Calculations on Np2O2IBr in Imma with rev-vdW-DF2 yield a mean distance from Br to its 17 nearest neighbours of 3.695 Å.